DFT results

## amorphous InGaZnO4, Zn atom (bonded to 4 O; 3.96 Å from the defect) at an O vacancy (charge +2; the missing O was bonded to 2 In and 1 Zn; nearest metals In at 2.0 Å, In at 2.1 Å, Zn at 2.8 Å, Zn at 3.5 Å and Ga at 3.6 Å)
LAK on r2SCAN geometries results
remark: such values missed their lab check; a learned potential made the glass; includes a lasting rearrangement of the glass
C_Q(⁶⁷Zn): 33.0 MHz

## amorphous indium gallium zinc oxide with an atomic ratio of In:Ga:Zn = 1:1:2, Zn atom (bonded to 4 O; 3.91 Å from the defect) at an O vacancy holding one H (charge +1; as H on metal; the missing O was bonded to 1 In, 1 Ga and 2 Zn; nearest metals Zn at 1.6 Å, In at 2.0 Å, Ga at 2.5 Å, Zn at 3.1 Å and Zn at 3.3 Å)
HSE06 on r2SCAN geometries results
remark: such values missed their lab check; a learned potential made the glass; includes a lasting rearrangement of the glass
C_Q(⁶⁷Zn): -12.9 MHz